DD-RSH-CAM run on sinoite (Si2ON2), phosphorus atom occupying a nitrogen lattice site (P_N) (remark: further charges may be stable) finished: zero-phonon transition energy for electron capture by the q = +1 defect = 6.27 eV, Franck-Condon shift d_FC for capture of an electron by a center of charge +1 = 1.12 eV, average phonon energy for electron capture in charge state +1 = 79 meV, lower-bound Huang-Rhys factor for capture of an electron by the defect with charge +1 = 14.2, classical electron capture barrier for charge state +1 = 5.95 eV, luminescence peak if a centre of charge +1 captures an electron radiatively = 5.16 eV
r2SCAN+rVV10 run on roubaultite (Cu2U3O8(CO3)2(OH)2·4H2O) finished: magnetic moment = 0.05 μ_B/atom
r2SCAN run on GdAgSi (space group P-62m), (10-10) surface, ending in Ag over Si finished: vacuum work function = 4.08 eV
r2SCAN+rVV10 run on Cd4MgTe5 (space group I-4m2), self-localized electron (remark: no self-trapped carrier was found) finished: polaron self-trapping energy = 0.00 eV
HSE06 run on tetragonal double perovskite WCaSr2O6, tungsten antisite on the calcium site (W_Ca) (remark: The perfect crystal gains by a distortion that a defect or a carrier set off in another calculation, so it is probably unstable at 0 K, and these numbers are for the undistorted form) finished: (5+/4+) charge transition level above the VBM = 0.85 eV, (5+/4+) charge transition level below the CBM = 3.68 eV
r2SCAN with HSE06 band edges run on ZnY2S4 (space group Pnma), nitrogen atom occupying a sulfur lattice site (N_S), Wyckoff position 4c at (0.41, 0.25, 0.27) finished: zero-phonon transition energy for electron capture by the q = 0 defect = 3.00 eV, Franck-Condon shift d_FC for capture of an electron by a center of charge 0 = 0.61 eV, average phonon energy for electron capture in charge state 0 = 33 meV, lower-bound Huang-Rhys factor for capture of an electron by the defect with charge 0 = 18.6, classical electron capture barrier for charge state 0 = 2.38 eV, luminescence peak if a centre of charge 0 captures an electron radiatively = 2.40 eV
r2SCAN with HSE06 band edges run on Zn3BeSe4 (space group P-43m), Li on Zn's site (remark: further charges may be stable) finished: acceptor ionization energy (0/-) = 0.24 eV, (0/-) charge transition level below the CBM = 2.75 eV
r2SCAN+rVV10 run on HfYLa2As4 (space group P2/m), (10-1) facet, As-terminated, with LaY beneath finished: vacuum work function = 3.14 eV
HSE06 run on Si, silicon-vacancy-assisted migration of silicon-site tin, singly negative, unpaired electrons: 1 finished: three-dimensional migration energy = 1.53 eV
r2SCAN+rVV10 run on orthorhombic Sb2Se3 (space group Pnma), (100) surface, ending in Se over Sb finished: computed band gap at the surface = 0.61 eV
r2SCAN+rVV10 run on TiPr3Sb5 (space group P6_3/mcm), (0001) facet, Pr3Sb3-terminated, with TiSb2 beneath finished: vacuum work function = 3.70 eV
HSE06 run on Pt3Ca2O8 (space group R-3m), yttrium atom occupying a calcium lattice site (Y_Ca) (remark: further charges may be stable) finished: (+/0) charge transition level above the VBM = 2.04 eV, donor ionization energy (+/0) = 0.87 eV
r2SCAN with HSE06 band edges run on ScBa2SbO6 (space group Fm-3m), magnesium atom occupying a scandium lattice site (Mg_Sc), in the growth environment that most promotes this defect (remark: further charges may be stable) finished: formation energy (E_F = E_g/2) = -1.30 eV
HSE06 run on ZrHfO4 (space group Pc), titanium atom occupying a hafnium lattice site (Ti_Hf), compositionally ordered alloy (remark: shallow levels aren't counted) finished: lowest stable charge state q_min = -2 e
HSE06 run on Ga0.367In0.633N (space group P6_3mc), substitutionally disordered alloy finished: computed bandgap energy = 1.35 eV
r2SCAN with HSE06 band edges run on K4B10O19H4 (space group C2/c), barium atom occupying a potassium lattice site (Ba_K), 8f (0.06, 0.13, 0.43), growth conditions giving the lowest defect formation energy finished: formation energy (E_F = E_g/2) = 0.67 eV
r2SCAN+U run on NiZnSrF6 (space group P-31c), (10-12) facet, terminated by 2 F, with 2 F and ZnNi beneath finished: E_SS − E_V (filled surface states) = 0.37 eV, energy separation of unfilled surface states below the conduction-band bottom = 0.43 eV, half the trace of the surface stress tensor (tensile positive) = 0.7 N/m
r2SCAN with HSE06 band edges run on chalcopyrite ZnSiAs2, arsenic interstitial (As_i) finished: zero-phonon transition energy for electron capture by the q = +1 defect = 1.00 eV, Franck-Condon shift d_FC for capture of an electron by a center of charge +1 = 0.86 eV
r2SCAN run on Ir3Ge (space group I4/mcm), (001) facet, terminated by 2 Ir, with IrGe beneath finished: vacuum work function = 5.34 eV
r2SCAN on a learned potential's paths run on ZnAs2 (space group P21/c), Zn migration by the interstitial mechanism, path: the easiest that leads in all three directions finished: migration barrier E_m for 3D percolation = 1.46 eV
r2SCAN run on Zr4O (space group R-3), (0001) facet, terminated by 3 Zr, with O, 3 Zr and O beneath finished: vacuum work function = 4.27 eV
r2SCAN+rVV10 run on C8H8Br2CoN2S2 (space group C2/c), (10-1) surface, ending in Br over 2 H finished: local moment on the cobalt atoms nearest the surface = 2.37 Bohr magnetons
r2SCAN run on TaRhP (space group Pnma), (210) surface, ending in P over Ta finished: specific surface energy = 1.59 J/m^2
r2SCAN run on InAuGd (space group P-62m), (0001) facet, Gd3Au-terminated, with Au2In3 beneath finished: vacuum work function = 3.14 eV